## tetragonal Gd₂YMg₂Si₃O₁₁N (I-4, tetragonal)
HSE06 results
computed energy gap: 3.73 eV

## orthorhombic sodium trisilicate (Cmc2₁, orthorhombic)
r²SCAN results
weighted surface energy of the Wulff shape: 0.79 J/m²
relative area of the most exposed facet family in the Wulff construction: 58 %
equilibrium crystal shape (ECS) flatness: 3.43

## monoclinic Ca₂Y₂HfSi₃O₁₃ (P2₁/m, monoclinic)
r²SCAN results
heat of formation: -3.49 eV/atom

## rhombohedral Li₂MgSn₂Se₄ (R3m, rhombohedral)
r2SCAN+rVV10 results
calculated density: 4.84 g cm⁻³
E_compound − E_competing phases: 63 meV atom⁻¹
cohesive energy of the solid: 3.48 eV/atom

## monoclinic W₃TeS₅ (Cm, monoclinic)
DD-RSH-CAM with spin-orbit coupling results
computed energy gap: 1.21 eV

## Ba24AuIn16P31 (P1)
HSEsol results
computed band gap including spin-orbit coupling: 0.79 eV
E_compound − E_competing phases: 39 meV atom⁻¹

## triclinic AgMg₈Cd₇Te₁₆ (2-10) surface (P1, triclinic)
r²SCAN results
surface formation energy: 0.29 J/m²

## tetragonal Ba₂SrCaCl₈ (I4/mmm, tetragonal)
r²SCAN results
calculated density: 3.18 g cm⁻³
E_compound − E_competing phases: 32 meV atom⁻¹
cohesive energy of the solid: 4.35 eV/atom

## orthorhombic ZnAl₂As₂Te (Pmn2₁, orthorhombic)
r²SCAN results
heat of formation: -0.58 eV/atom

## In4Se3S (P63mc), P on S's site
the study of a defect (r2SCAN+rVV10, against HSE06's band edges) results
formation energy of the defect with the Fermi level at mid-gap, under growth conditions that favour it: 0.82 eV

## cubic NaPb₈Sn₁₈Te₂₇ (Fm-3m, cubic)
r²SCAN results
bulk modulus B: 43 GPa

## orthorhombic BaSc₂Se₄ (Pnma, orthorhombic)
HSEsol results
computed energy gap: 1.62 eV

## tetragonal MgPd₂Al (I4/mmm, tetragonal)
r²SCAN results
calculated density: 7.40 g cm⁻³
E_compound − E_competing phases: 8 meV atom⁻¹
cohesive energy of the solid: 4.21 eV/atom
N(E_F): 0.36 per eV per atom

## L12 CrPt₃ (Pm-3m, cubic)
r²SCAN results
calculated density: 17.85 g cm⁻³
cohesive energy of the solid: 5.47 eV/atom
N(E_F): 1.25 per eV per atom

## hexagonal GaTe (P63/mmc)
r2SCAN+rVV10 results
heat of formation: -0.41 eV/atom
expt.: GaTe (C2/m): formation enthalpy = -78 kJ/mol, or -0.40421 eV/atom (298 K, calorimetry)

## tetragonal Ta₅Nb₂Te (P4/nmm, tetragonal)
r²SCAN results
cell volume per atom: 19.6 Å³ per atom